Simulation summary

Hg3Pb2Rb2S8 in P-1
functional: mBJ
calculated band gap E_g: 1.6 eV

AgBaCl6 in R-3m
functional: DFT-HSE06
remark: doubtful: it includes the strain energy of another functional's geometry
formation energy per atom: -0.9 eV per atom

Al2O6PtSn in R3
functional: DFT-PBEsol
remark: without LO-TO splitting
highest phonon wavenumber at q = 0 (without LO–TO splitting): 653 1/cm

HgSe2Zn in P1, Cm ordering, 58% unlike pairs
functional: DFT-HSE06
calculated band gap E_g: 1.0 eV

At2CY2 in P-3m1
functional: OFR2
remark: doubtful: it includes the strain energy of another functional's geometry
formation energy per atom: -1.1 eV per atom

Fe5Pt3 in I4/mmm
functional: MACE-MPA-0 (machine-learned potential)
formation energy per atom: -0.2 eV per atom

In2MgPd4Sm in R-3m
functional: MACE-MPA-0 (machine-learned potential)
lowest Γ-point phonon frequency excluding acoustic modes (imaginary reported as negative): 57.87 1/cm

Ni2O6Sr in P-31m
functional: HSE12
magnetic moment: 0.2 Bohr magnetons per atom

NV4 in Pm-3m
functional: MS-PBEl
formation energy per atom: -0.4 eV per atom

Lu2SSe2 in Immm
functional: SevenNet-0 (machine-learned potential)
average volume per atom: 26 Å³/atom

C4H9N5 in C2/c, (001) in-plane biaxial strain of -1.5%
functional: B3PW91
calculated band gap E_g: 7.3 eV

NiPt3Si8 in Pm-3m, (110) in-plane biaxial strain of +2.4%
functional: LAK
remark: doubtful
strain energy: 9.984 meV/atom

CdGa2 in I4/mmm, fixed InGa2 cell
functional: WC
density of states within about 0.2 eV of the Fermi energy: 0.400 states/eV per atom
mean Fermi velocity ⟨v_F⟩: 11.66 10⁵ m/s

Ba2BiO6Ta in C2/m, uniaxial strain ∥ [010]: -3%
functional: GLLB-SC
average electron effective mass: 0.58 m_0

Hg2SeTe in I212121
functional: SCAN+rVV10
remark: doubtful: it includes the strain energy of another functional's geometry
total energy with respect to the I-42m-ordered phase: -0.558 meV/atom

SrO2 (strontium peroxide) in I4/mmm, external pressure of 3 GPa
functional: DFT-PBEsol
remark: doubtful
direction-averaged hole mass m_h (harmonic mean): 2.301 m_0